As substituting for Se in MoSSe [P$\bar{6}$m2, hexagonal] (1/8 substitution) was studied in LDA (remark: doubtful), where its total spin moment m$_s$ of the cell equals 0.000 μ_B and its largest single-site spin moment (m$_{max}$) equals 0.000 μ_B.

Within PBE, a neutral K vacancy in KTaO3 [P4/mmm] (under -1% of biaxial strain in the (001) plane, 30-atom cell) (remark: doubtful: the moment doesn't fit the electron count, so bands are partly filled on this k-mesh) is found to have a total spin moment m$_s$ of the cell of 0.506 μ_B and a largest single-site spin moment (m$_{max}$) of 0.043 μ_B.

Nb substituting for Zr (site 2 of 2) in ordered Hf$_{0.25}$Zr$_{0.75}$O$_2$ [Amm2, orthorhombic] (1/6 substitution) was studied in PBEsol, where its total spin moment m$_s$ of the cell equals 0.999 μ_B and its largest single-site spin moment (m$_{max}$) equals 0.715 μ_B.

Ba substituting for La in La$_2$O$_3$ (lanthanum(III) oxide) [C2/m, monoclinic] (16.7% Ba doping, -4.5% biaxial strain in the (11$\bar{2}$0) plane) was studied in WC (remark: doubtful), where its total spin moment m$_s$ of the cell equals 0.000 μ_B and its largest single-site spin moment (m$_{max}$) equals 0.000 μ_B.

A neutral Ba vacancy in BaZrO3 [I4/mcm] (30-atom cell) was studied in PBE, where its total spin moment m$_s$ of the cell equals 1.998 μ_B and its largest single-site spin moment (m$_{max}$) equals 0.131 μ_B.

Within PBE, a neutral vacant Cd site (site 5 of 5) in Cd$_5$HgTe$_6$ [P3m1, trigonal] (simulation box of 36 atoms) (remark: doubtful: the moment doesn't fit the electron count, so bands are partly filled on this k-mesh) is found to have a total spin moment m$_s$ of the cell of 0.836 μ_B and a largest single-site spin moment (m$_{max}$) of 0.092 μ_B.

Within optB88-vdW, Zr substituting for Ta (site 1 of 2) in LaO$_8$Ta$_2$Y [P2, monoclinic] (1/4 substitution) (remark: doubtful) is found to have a total spin moment m$_s$ of the cell of 0.000 μ_B and a largest single-site spin moment (m$_{max}$) of 0.000 μ_B.

Vanadium substituting for Zr (site 1 of 2) in HfN$_6$NbTi$_2$Zr$_2$ [Pm, monoclinic] (1/4 substitution) was studied in PBEsol (remark: doubtful), where its total spin moment m$_s$ of the cell equals 0.796 μ_B and its largest single-site spin moment (m$_{max}$) equals 0.709 μ_B.